DFT results

Calculations on an unsupported 6-cation-layer slab model of the brookite TiO2 (100) surface (indices for (a, b, c) = (9.2, 5.4, 5.1) Å, 3 HF(ads) per 28 Å² on each side) with one-shot HSE06 on r2SCAN+rVV10 orbitals and geometries (remark: not checked against measurements; these methods wrongly put other TiO2 phases below rutile) yield an energy relative to the bulk rutile (P42/mnm) phase and free HF at 0 K of -339.1 meV per cation and an energy of the crystal that it was cut from relative to the bulk rutile (P42/mnm) phase of -42.7 meV per cation.
Calculations on a Si dangling bond with three C neighbors and an added F atom near the 4H-SiC(0001)/Al2O3 interface (0.9 Å deep in 4H-SiC, interface 1, Si-face (0001) 4H-SiC/Al2O3) with r2SCAN (remark: one site in one model; the site was built around H, so may be tight; a lower structure may be missing; not checked against measurements) yield a passivation reaction energy (negative if exothermic) exchanging atoms with F2 molecules (Fermi level at mid-gap of 4H-SiC) of -5.49 eV and a passivation reaction energy (negative if exothermic) from HF, releasing 1/2 H2 (Fermi level at mid-gap of 4H-SiC) of -2.67 eV.
Calculations on acetylacetone (enol) adsorbed on hydroxylated hexagonal La2O3(0001), with 10.0 OH per nm² (molecular adsorbate, areal density 0.83 nm⁻²) with ωB97M-V//r2SCAN+rVV10 (remark: not checked against measurements; one of several forms of this termination; the surface is metastable, as it has a lower form; at best metastable, as a reacted form is lower in r2SCAN+rVV10; a bond of the surface opens) yield an adsorption energy (negative if bound) of -1.26 eV.
With RPBE//r2SCAN+rVV10, we obtain for the reaction Hf* + 4 F* + 3 HCOOH(g) → Hf vacancy + HfF(HCOO)3(g) + 3 HF(g) at a top Hf atom (originally bonded to 6 F) on HfF4(100) (1.52 nm² cell) (remark: r2SCAN+rVV10 missed its lab check on which materials etch) an overall reaction energy per atom removed of 1.99 eV.
Calculations on Sb on Si's site next to a vacancy of Si in 4H-SiC (P63mc) (in the lowest form on its migration path) with PBEsol (remark: a rival form or path lies close; not checked against measurements) yield a relaxation volume (charge -2, Fermi level at the valence band top) of 11.1 Å³ and a relaxation volume (charge -2, Fermi level at the conduction band bottom) of 10.8 Å³.
Calculations on one Sb adatom on free-standing monolayer 1H-MoS2 with one Mo replaced by Re (adsorption site, 81-atom periodic sheet) with HSE06+rVV10 on r2SCAN+rVV10 geometries yield a highest filled level relative to the vacuum (on the atom's side) of -5.13 eV and a lowest empty level relative to the vacuum (on the atom's side) of -4.37 eV.
Calculations on the reaction N-H* + Ir(acac)3 → N-Ir(acac)2* + Hacac (first ligand exchange) on β-Si3N4(0001), surface coverage 6.0 NH2 nm⁻² and 6.0 NH nm⁻² (in-plane supercell area 1.50 nm²) with HSE06-D3(BJ)//r2SCAN+rVV10 with a ωB97M-V cluster correction (remark: r2SCAN+rVV10 missed its lab check on barriers; a structure isn't fully relaxed) yield a transition-state energy (relative to the separated reactants) of 0.79 eV.
With B2GP-PLYP-D3(BJ)//ωB97X-D3(BJ), we obtain for gaseous SiMe2(OiPr) (name: isopropoxodimethylsilicon) (remark: not checked against measurements) a vertical ionization energy of 7.02 eV, an adiabatic ionization energy of 5.76 eV, a vertical electron affinity of 0.26 eV, an adiabatic electron affinity of 0.89 eV and an anion vertical detachment energy of 1.54 eV.
With ωB97M-V/SMD//B3LYP-D4 with 12 explicit outer waters and a learned potential's vibrations, we obtain for the aqueous conversion of [Cu(C2H2O2S)(H2O)2]⁻ (T-shaped, singlet, ligand bound by 1 thiol S) to [Cu(C2H2O2S)(H2O)]⁻ (linear, singlet, ligand bound by 1 thiol S) (balanced by liquid water; ligand, in any protonation state: thioglycolate) (remark: not checked against measurements; unsure by about 10 kJ/mol) a standard Gibbs energy change at 25 °C of 8.0 kJ/mol.
Calculations on hydrogen interstitial (H_i) in amorphous In-Ga oxide with In:Ga = 2:1 (charge +1, hydroxyl configuration, O coordinated to Ga at 1.91 Å and In at 2.32 Å, second-nearest O to H at 2.25 Å) with r2SCAN (remark: a learned potential made the glass; this method's wavenumbers just missed their lab check) yield a harmonic O-H stretch wavenumber of 3626 cm-1, a O-H bond length of 0.973 Å and a Bader charge of H of 0.60 e.
Calculations on TS2 for cleavage of the Si–O bond of the SiO2 model cluster Si(OSiH3)3-OSiH3 by H3PO4 in water (3 further explicit waters, etchant at 1 mol/L, associative path; at this point: H transfer) with B3LYP-D4/C-PCM yield a Si-O distance (bond to the leaving group) of 1.888 Å and a magnitude of the imaginary frequency of 354 cm-1.
With r2SCAN (VASP), we obtain for Ti_In at the ISF on the (111) plane in InSb (F-43m) (charge state +1) (remark: not checked against measurements; uncertain by about 0.005 eV from the potential step across the fault) a segregation energy (on the site nearest the fault plane, negative if bound, from the side of the polar fault on which the guest's energy is lower) of -0.078 eV.
With scalar-relativistic PBE0, we obtain for an isolated pair of neutral K and Nb atoms (lowest electronic state found, head-on collision, by centre-of-mass energy) (remark: not checked against measurements) a distance of closest approach (at 1000 eV) of 0.561 Å and a distance of closest approach (at 3000 eV) of 0.3839 Å.
With PW6B95-D3(BJ)//ωB97X-D3(BJ) (ωB97X-V for some structures), we obtain for the reactant complex of the gas-phase oxidative addition Ru(cymene) + H2O → RuH(cymene)(OH) (triplet; cymene: p-cymene) (remark: not checked against measurements) an enthalpy at 298 K relative to the separated reactants of -44.0 kJ/mol.
Calculations on an O atom (bonded to 2 In, 1 Ga and 1 Zn; 3.13 Å from the defect) at an O vacancy holding one H (charge +1; as H on metal; the missing O was bonded to 2 In and 1 Zn; nearest metals In at 2.0 Å, In at 2.2 Å, Zn at 2.6 Å, Ga at 3.4 Å and Ga at 3.6 Å) in a-InGaZnO4 with r2SCAN (remark: such values missed their lab check; a learned potential made the glass; includes a lasting rearrangement of the glass; the sign means little, as η is near 1) yield a quadrupole coupling C_Q of ¹⁷O of 3.15 MHz and a field-gradient asymmetry η of 0.91.
Calculations on an O atom (bonded to 4 In; 2.82 Å from the defect) at an O vacancy holding two H (charge 0; as two H on metals; the missing O was bonded to 4 In; nearest metals In at 2.0 Å, In at 2.2 Å, In at 2.3 Å, In at 2.6 Å and In at 3.7 Å) in amorphous In2O3 with HSE06 on r2SCAN geometries (remark: such values missed their lab check; a learned potential made the glass) yield a quadrupole coupling C_Q of ¹⁷O of 2.04 MHz.
With B2GP-PLYP-D3(BJ)//ωB97X-D3(BJ), we obtain for the gas-phase dissociative ionization e⁻ + InH3(PMe3) → InH2(PMe3)⁺ + H + 2 e⁻ (remark: not checked against measurements) a thermochemical threshold energy at 0 K of 8.23 eV.
With ωB97X-D3(BJ), we obtain for gaseous GaFCl2⁻ (doublet, anion of: dichlorofluorogallium) a harmonic wavenumber (mode 1 of 6 in ascending order) of 106 cm-1, a harmonic wavenumber (mode 2 of 6 in ascending order) of 151 cm-1, a harmonic wavenumber (mode 3 of 6 in ascending order) of 172 cm-1, a harmonic wavenumber (mode 4 of 6 in ascending order) of 323 cm-1, a harmonic wavenumber (mode 5 of 6 in ascending order) of 332 cm-1 and a harmonic wavenumber (mode 6 of 6 in ascending order) of 572 cm-1.
Calculations on the gas-phase reaction Hdmap → CH3N(CH2)CH3 + CH3CHOH (Hdmap: 1-dimethylamino-2-propanol) with a collision-limit estimate on r2SCAN-D4//PBE0-D3(BJ) with Lindemann falloff (remark: not checked against measurements) yield a log10 of an upper bound on the rate constant in s⁻¹ (300 °C, in 100 Pa of N2) of -6.0.
With PBEsol on HSE06 geometries, we obtain for the O_i–Al_Ga pair in β-Ga2O3 (C2/m) (charge +1, spin 1/2, on the Ga site with 6 O at a mean 2.00 Å, about C1 symmetry, nucleus: Ga with 4 O at 1.79 to 2.06 Å, 2.41 Å from the atom with the most spin) (remark: the isotropic part lacks core polarization) an isotropic ⁶⁹Ga hyperfine coupling a of -5.76 MHz and an axial ⁶⁹Ga hyperfine coupling b (A∥ = a + 2b) of 1.33 MHz.
With transition-state theory on r2SCAN+rVV10, we obtain for the reaction Hf(NEtMe)4 → Hf(NEtMe)3* + NEtMe* (Hf(NEtMe)4 = tetrakis(ethylmethylamido)hafnium) at a full inhibitor layer of 3-hexyne (bound by hexyne → C6H9* + ½ H2; 3.4 per nm²), less one molecule per cell, on bare W(110) (1.48 nm² cell, gas at 10 Pa) (remark: not checked against measurements; from a constrained structure, not a true saddle; with estimated vibrations) a log10 of the prefactor of the reaction from the adsorbed state in s⁻¹ (250 °C) of 9.6 and a log10 of the rate constant of the reaction from the adsorbed state in s⁻¹ (250 °C) of -34.7.
With ωB97M-V//PBE0-D3(BJ), we obtain for the gas-phase reaction InMe2(NiPr2) → InMe2(NHiPr) + propene (remark: not checked against measurements) an activation enthalpy at 298 K (one step) of 269.6 kJ/mol, a Gibbs energy of activation at 298 K and 1 bar (one step) of 270 kJ/mol, a Gibbs energy of activation at 500 K and 1 bar (one step) of 269 kJ/mol and a Gibbs energy of activation at 700 K and 1 bar (one step) of 269 kJ/mol.
Calculations on S at the Ir(111)/TiN(001) coincidence interface (A = 1.02 nm² per solute, coincidence lattice of 16:11 surface meshes, azimuthal rotation 4.3°, TiN strained by 3.6% and 0.3%) with PBEsol (remark: the same calculation in r2SCAN missed its lab check; an idealized interface, with no sites tried inside the TiN) yield a Rice-Wang change in the work of separation per solute atom (negative if embrittling) (solute on the TiN fracture surface) of -1.13 eV.
Calculations on Ir5Sn7 (I4mm) (r2SCAN-relaxed structure) with HSE06 + Boltzmann transport with a constant mean free path (remark: the same calculation in r2SCAN missed its lab check) yield an apparent carrier density from the size of the mean Hall coefficient at 295 K of 0.498 ×10²² cm⁻³ and a Hall mobility at 295 K per nm of mean free path of 3.78 cm²/(V s).
Calculations on the H2PO4⁻-assisted reaction Si(OSiH3)2(OH)-OSiH3 + H2O (aq, Si-O cleavage, SiO2 cluster model) (1 M etchant, 3 more waters treated explicitly, associative channel) with PBE0-D3(BJ)/SMD//B3LYP-D4 (remark: this method missed its lab check; the change with temperature is unreliable) yield a log10 of the Eyring rate per bond in s⁻¹ (80 °C, 1 mol/L of etchant) of 1.9 and a log10 of the Eyring rate per bond in s⁻¹ (160 °C, 1 mol/L of etchant) of 2.0.
With r2SCAN on HSE06 geometries, we obtain for the v_O–C_Si pair in quartz (SiO2) (P3_221) (charge +1, spin 1/2, about C1 symmetry, nucleus: O with 2 Si at 1.62 Å, 1.62 Å from the atom with the most spin, the higher in isotropic coupling's size of 2 such) (remark: this charge is never the stable one) a quadrupole coupling eQVzz/h of ¹⁷O of -5.20 MHz and a net spin on the atom (in its Voronoi cell) of 0.060 electrons.
With scalar-relativistic r2SCAN, we obtain for an isolated neutral F–Bi atom pair (in the lowest electronic state located) a highest occupied orbital energy (0.6 Å apart) of -3.61 eV, a highest occupied orbital energy (0.7 Å apart) of -4.38 eV, a highest occupied orbital energy (0.8 Å apart) of -4.39 eV, a highest occupied orbital energy (0.9 Å apart) of -4.03 eV, a highest occupied orbital energy (1 Å apart) of -3.97 eV and a highest occupied orbital energy (1.1 Å apart) of -4.64 eV.
Calculations on Nb3Sb (Pm-3n) (r2SCAN structure) with LAK + Boltzmann transport with a constant mean free path (remark: the same calculation in r2SCAN missed its lab check; the mean Hall coefficient's sign depends on the scattering that is assumed) yield an apparent carrier density from the size of the mean Hall coefficient at 295 K of 0.812 ×10²² cm⁻³ and a Hall mobility at 295 K per nm of mean free path of 2.41 cm²/(V s).
With LAK on r2SCAN geometries, we obtain for Sb-doped SnO2 (P42/mnm, 3.12% of Sn sites substituted, 8.6×10²⁰ cm⁻³) (neutral dopants in a periodic supercell, undoped r2SCAN lattice parameters, without SOC) (remark: not checked against measurements) a Fermi level above the conduction band edge (undoped host with as many electrons in rigid bands) of 1.074 eV and a density of states at the Fermi level (undoped host with as many electrons in rigid bands) of 1.5e+21 per eV per cm³.
Calculations on the gas-phase dissociative ionization e⁻ + GeH3(tBu) → GeH3 + tBu⁺ + 2 e⁻ with B2GP-PLYP-D3(BJ)//ωB97X-D3(BJ) (remark: not checked against measurements) yield a thermochemical threshold energy at 0 K of 9.69 eV.
With r2SCAN-D4/SMD//B3LYP-D4, we obtain for the aqueous cleavage of the Si-O bond of SiF3-OSiH3 (a cluster model of SiO2) by water (helped by NH3) (3 further explicit waters, etchant at 1 mol/L, associative path) (remark: this method missed its lab check) a Gibbs energy barrier at 25 °C (largest rise from the reactants or any minimum reached first) of 45.1 kJ/mol and a log10 of the Eyring rate per bond in s⁻¹ (25 °C, 1 mol/L of etchant) of 4.9.
Calculations on the gas-phase reaction MoCl5 + Si(OH)2(OSiH3)2 → Mo(OSi(OH)(OSiH3)2)Cl4 + HCl (second reactant: a molecular model of a geminal silanol; surface modeled: silica) with PW6B95-D3(BJ)//ωB97X-D3(BJ) (remark: not checked against measurements) yield an activation enthalpy at 298 K (from separated reactants, doublet path) of -7.5 kJ/mol.